DFT results

hydroxylated anatase TiO2(001) surface bearing 4.7 terminal OH/nm², after 1.6 OH/nm² were substituted by F, reaction OH(surface) + HF(g) → F(surface) + H2O(g), cell area 1.28 nm² by rev-vdW-DF2//r2SCAN+rVV10 (remark: not checked against measurements; a rebuilt layer, which a real surface needn't reach) -> average reaction energy from zero to this coverage -0.41 eV, average reaction energy from 0.8 per nm² to this coverage -0.39 eV
α-GaN, W_{i} center, total magnetic moment 1 μB for q = +3 and 2 μB for q = +2, metastable configuration at q = +3 by r2SCAN + one-dimensional multiphonon theory with HSE06 coupling (remark: the carrier changes its orbital on the way; from an extrapolated curve; other routes probably dominate; depends on where the coupling is taken; such values missed their lab check badly, and real capture can be far faster) -> direct non-radiative multiphonon capture cross-section for electrons at 300 K, defect initially in charge state +3 1e-19 cm²
amorphous InGaZnO4 of low density (4.75 g/cm³), O atom (bonded to 1 In and 2 Zn; 3.30 Å from the defect) at an O vacancy (charge 0; the missing O was bonded to 3 In and 1 Ga; nearest metals In at 1.6 Å, In at 2.2 Å, In at 2.5 Å, Ga at 2.6 Å and Zn at 3.4 Å) by LAK on r2SCAN geometries (remark: such values missed their lab check; a learned potential made the glass) -> NQCC C_Q for ¹⁷O 4.49 MHz
Al(CH3CH(CH2)CH3)2(acac) on Al/Sc-terminated Al3Sc(111), acac: acetylacetonate by detailed balance with unit sticking on optB88-vdW//rev-vdW-DF2 (remark: the same calculation in rev-vdW-DF2 missed its lab check on binding energies) -> log10 k_des (s⁻¹) at 200 °C 2.3, log10 k_des (s⁻¹) at 300 °C 5.5, log10 k_des (s⁻¹) at 400 °C 7.7
[Zr(NH2O)(OH)3(H2O)2]⁰(aq), distorted pentagonal bipyramidal, singlet, ligand bound by 1 O on N and 1 amine N; ligand, in any protonation state: hydroxylamine by B3LYP-D4/C-PCM with no outer waters -> bond length from Zr to the ligand's O on N 2.083 Å, Zr–N_amine bond distance 2.269 angstrom, shortest distance from Zr to a coordinated hydroxide oxygen 2.036 angstrom, longest Zr–OH bond length 2.063 angstrom, shortest Zr–Ow bond distance 2.465 angstrom, largest Zr–Ow bond distance 2.537 angstrom
amorphous Si36N22C28H54 (SiCN:H, [H] = 39 at.%), reaction Si-CH3 + H2O → Si-OH + CH4 of one molecule with one Si-CH3 bond, lowest among the bonds of this kind examined by r2SCAN on r2SCAN+rVV10 geometries (remark: the same calculation in r2SCAN+rVV10 missed its lab check on reaction energies; the glass is a bond-switching model) -> E_products − E_reactants (free molecule and empty glass as reactants, byproduct removed to the gas phase) -1.85 eV
regular Si-O bond near the interface of SiO2 on the polar faces of 4H-SiC, 0.1 Å into the amorphous SiO2 from interface 1, the Si face, (0001), of 4H-SiC against SiO2, total charge 0, reaction: Si-O + H2O → Si-OH + H-O by r2SCAN+rVV10 (remark: one path at one site in one model; the bonds that change differ from those named; more than one step, with one saddle converged; not checked against measurements) -> barrier for the forward reaction 5.18 eV, reverse energy barrier 0.17 eV
SiGe (F-43m) at a substitutional Al doping level of 7.3×10²⁰ cm⁻³ (Si-site dopant fraction x = 3.12%), neutral dopants arranged periodically in an ordered alloy, cell fixed to the undoped r2SCAN cell by r2SCAN (remark: not checked against measurements) -> Δ(E_VBM − EF) on switching on spin-orbit coupling for the pristine host in the rigid-band approximation (RBA) at the same p-type carrier density 0.055 eV
the intermediate in the aqueous cleavage of the Si-N bond of Si(CH2SiH3)(OH)2-NHSiH3 (a cluster model of SiCN) by OH⁻, 3 further explicit waters, etchant at 1 mol/L, associative path; at this point: adduct by ωB97M-V/SMD//B3LYP-D4 -> Wiberg bond index (WBI) for the Si-N bond to the departing group 0.70, IAO atomic charge at the Si centre 1.72 e, IAO partial charge of the leaving nitrogen atom -1.16 e
O vacancy with 2 H added, near the interface between amorphous SiO2 and the amorphous InGaZnO4 beneath it (model 2), 3.2 Å from interface 1 on the amorphous InGaZnO4 side by HISS (remark: one site in one model; a nearby site is lower; a lower state of another sort isn't counted; a lower structure may be missing; the passivant doesn't stay bonded at the defect; the defect moves or rebonds away from this site; an unsure charge correction; its depth differs with its charge; not checked against measurements) -> defect passivation energy, H2 molecule reference, mid-gap Fermi level of amorphous InGaZnO4 (negative = energy released) -4.65 eV
wurtzite-type AlN with lithium substituted on 4.17% and silicon on 8.33% of the cation sites, fully relaxed, single Al42Si4Li2N48 SQS by LDA (remark: not checked against measurements) -> lattice constant a 3.080 angstrom, c-axis lattice parameter 4.926 angstrom
cubic diamond (C), S_{C} center, BTE-RTA, T = 300 K, q = +2, n_def = 1e20 cm⁻³, carrier-phonon scattering not included by HSE06 (partly with r2SCAN force constants) + T-matrix and Boltzmann transport (remark: the same calculation in r2SCAN missed its lab check on dopants that give free carriers; from a small supercell, whose images affect the defect strongly) -> frequency up to which the spectral thermal conductivity integrates to 50% of κ_lat 6.7 THz, phonon mean free path (MFP) at which cumulative κ reaches 50% of the total 1500 nm
clean Cu(100), ordered monolayer of the carboxylic acid C3H6O2 (R-COOH → RCOO* + ½ H2, R = ethyl), areal density 5.26 nm⁻², 2-molecule supercell by BEEF-vdW on rev-vdW-DF2 geometries (remark: this kind of calculation missed its lab check; such changes were mostly too negative) -> work function shift relative to the uncoated surface -0.66 eV
Al substituting for Sc at the metastable form of the coincidence interface of Al3Sc(111) with N-terminated wurtzite AlN(000-1), one antisite atom per 1.16 nm², matched at 4:13 surface cells, rotated by 13.9°, AlN strained by 3.2% and 3.2% by r2SCAN (remark: not checked against measurements; an idealized interface, with no sites tried inside the AlN; the clean interface may be only metastable) -> lowest segregation energy, referenced to a substitutional site in bulk Al3Sc (negative values favour segregation) -2.12 eV
the gas-phase dissociation Ta(O)H2⁻ → TaH2⁻ + O by ωB97M-V//ωB97X-D3(BJ) (remark: not checked against measurements; a ground state's spin is unsure; spin-contaminated) -> D(0 K) 8.79 eV
hexafluoroacetylacetone (enol) adsorbed on bare Ni(111), 1.20 intact molecules per nm² by rev-vdW-DF2 -> shortest C(adsorbate)-Ni(surface) bond length 1.96 angstrom